Simulation summary

r2SCAN ΔSCF on r2SCAN+rVV10 geometries gives a surface W atom (bonded to H and 10 W, and to 2 C of the adsorbate; 0.1 Å above the adsorbate-free surface's top heavy atom) beside the adsorbed product of the step Et* → CH2=CH2* + H* (earlier: Et is adsorbed alone) on bare W(110) (coverage 0.88 per nm²) (remark: its lab check passed, but had no case like this; the product may have lower forms) a W 4f7/2 core-level binding energy relative to EF (calibrated against one experimental peak) of 31.39 eV, an EB(W 4f7/2) − EB(substrate W 4f7/2) of 0.00 eV, an initial-state term of ΔEB(W 4f7/2) relative to the substrate line of 0.13 eV and a final-state contribution to the W 4f7/2 core-level shift relative to the substrate peak of -0.13 eV. r2SCAN-D4/SMD//B3LYP-D4 gives the wet-etch step in which aqueous F⁻ breaks the Si-N bond of the SiCN cluster model SiF3-N(CH3)2 (3 added explicit waters, c(etchant) = 1 mol/L, along the associative path) (remark: this method missed its lab check) a Gibbs free energy of the reactant complex relative to the separated reactants at 25 °C of 35.6 kJ/mol, a free-energy difference at 25 °C (first intermediate, an adduct, minus separated reactants) of -14.4 kJ/mol, a Gibbs energy ΔG of the 2nd intermediate (addition complex) relative to the infinitely separated reactants at 25 °C of 4.5 kJ/mol, a ΔG(INT3, adduct) vs. separated reactants at 25 °C of -80.8 kJ/mol, a fourth transition-state free energy with respect to infinitely separated reactants (silicon–nitrogen bond cleavage, 25 °C) of -44.7 kJ/mol and a free energy of the product complex with respect to the isolated reactants at 25 °C of -86.6 kJ/mol. rev-vdW-DF2 gives a single-atom Cl adsorbate on free-standing monolayer 2H-WSe2 at −2% biaxial strain (remark: its spin or shape changed in this method; such values missed their lab check) a transition level ε(+/0) measured from the VBM of -0.52 eV, a transition level ε(+/0) measured down from the CBM of 2.07 eV, a (+1/0) charge transition level relative to the vacuum level of -5.76 eV, a transition level ε(0/-) measured from the VBM of 0.50 eV, a transition level ε(0/-) measured down from the CBM of 1.05 eV and a (0/-1) charge transition level relative to the vacuum level of -4.74 eV. DFT-r2SCAN predicts that an O atom (bonded to 3 In; 1.79 Å from the defect) at interstitial H (charge -1; as a hydroxyl; nearest metals Zn at 2.5 Å, In at 2.6 Å, In at 2.9 Å, In at 2.9 Å and In at 3.0 Å) in amorphous InZnO_x (In/Zn = 5/1) (remark: not checked against measurements; a learned potential made the glass; it may ionize in a larger cell; metals trap two of the electrons, and in HSE06 such forms are almost never as stable as charge +1; without the cell's charged background, about 0.2 eV higher per unit of positive charge; with the core hole its sign may differ) has an O 1s BE shift (initial state only) vs. mean O BE of the defect-free film of -0.14 eV and an O 1s BE shift (initial state only, same atom, defective minus pristine) of 0.38 eV. DFT-r2SCAN gives an In atom (bonded to 5 O; 3.66 Å from the defect) at interstitial H (charge -1; as a hydroxyl; nearest metals Ga at 2.3 Å, In at 2.6 Å, In at 2.7 Å, Ga at 2.7 Å and Ga at 2.7 Å) in amorphous InGaO_x (In/Ga = 1/1) (remark: not checked against measurements; a learned potential made the glass; metals trap two of the electrons, and in HSE06 such forms are almost never as stable as charge +1; includes a lasting rearrangement of the glass; without the cell's charged background, about 0.2 eV higher per unit of positive charge; with the core hole its sign may differ) an In 1s BE shift (initial state only) vs. mean In BE of the defect-free film of 0.21 eV and an In 1s BE shift (initial state only, same atom, defective minus pristine) of 0.21 eV. r2SCAN+rVV10 gives polar orthorhombic (Pca21) ZrO2 with Y on 6.25% of the cation sites and V on 6.25% of the cation sites (stress-free, one quasi-random Zr28Y2V2O64 cell, lowest unconstrained path found for polarization reversal in 32 formula units) a volume per cation at the transition state of 34.31 Å^3 and a calculated Eg (at the transition state) of 2.49 eV. r2SCAN+rVV10 gives the reaction Sn-O-H* + ZrCl4 → Sn-O-ZrCl3* + HCl (next cycle's ligand exchange; following O-H* + SnCl4 → O-SnCl3* + HCl and then O-SnCl3* + H2O → O-SnCl2(OH)* + HCl and then O-SnCl2(OH)* + H2O → O-SnCl(OH)2* + HCl and then O-SnCl(OH)2* + H2O → O-Sn(OH)3* + HCl; the grafted Sn is bonded to one O and one OH of the surface) on (101)-oriented alpha-cristobalite SiO2 with a silanol number of 4.9 OH/nm2 (all single silanols) (1.63 nm² surface cell) (remark: the starting surface has a lower form; so low a frequency is only rough) a lower bound on the imaginary frequency of the transition state of 38 1/cm. r2SCAN+rVV10 predicts that an O atom (bonded to H and C, and to Rh of the surface) of intact adsorbed tBuOH on bare Rh(111) (coverage 1.01 per nm²) has an O-H bond distance of 0.97 Å, an O-C bond distance of 1.47 Å, an O–Rh bond length to the surface of 2.21 Å and a z coordinate relative to the highest non-hydrogen atom of the slab without adsorbate of 2.3 Å. r2SCAN + harmonic transition-state theory gives Cl migration by the interstitial mechanism in Ti2CN (I41/amd) (at rest Cl takes a site of C and pushes that atom out, in the fastest direction, along [001], under 1 bar each of HCl and H2, as if the solution stayed dilute and no compound formed) (remark: not checked against measurements; the lowest interstitial has a host atom off its site, which may take a high barrier to reach; in the undisturbed crystal it would dissolve less, bind to vacancies much more strongly and perhaps move faster; the small cell strains the interstitial, raising its energy; the small cell strains the saddle, raising its energy; a lower path may have been missed; reaching this path from the most stable site may cost more) a log10 permeability in atoms/(m·s) at 100 °C of -144.1, a log10 permeability in atoms/(m·s) at 400 °C of -72.4 and a log10 permeability in atoms/(m·s) at 800 °C of -39.1. rev-vdW-DF2 predicts that the band of the O-H stretch of OH bonded to Mo (one mode per cell) at the reacting site after the step O-MoCl4* + H2O → O-MoCl3(OH)* + HCl (earlier: MoCl5 binds at O-H and loses Cl as HCl) on hydroxylated α-Al2O3(0001), with 15.3 bridging OH per nm² (1.4 nm² cell) (remark: the product may have lower forms) has a mean bond distance of the stretching bonds of 0.980 Å. DFT-r2SCAN predicts that Al,Y-codoped polar orthorhombic (Pca2_1) HfO2 with Al on 3.12% and Y on 3.12% of the cation sites and compensating vacancies on 1.56% of the O sites (stress-free boundary conditions, one quasirandom Hf30AlYO63 simulation cell, whole-cell polarization switching that swaps polar and spacer layers) (remark: not checked against measurements; another path to the same state is lower) has a transition-state energy for polarization switching, relative to the initial polar state of 60.0 meV per formula unit. RPBE ΔSCF on r2SCAN+rVV10 geometries predicts that a C atom (bonded to 3 H and N; one of 8 alike) of intact adsorbed Zr(NMe2)4 on bare Al(111) (coverage 0.91 per nm²) (remark: not checked against measurements) has a core-level C 1s binding-energy shift (relative to C bonded to 3 H and N in gaseous Zr(NMe2)4, a mean over 8 such atoms, after adding the adsorbate-free surface's work function) of -1.08 eV.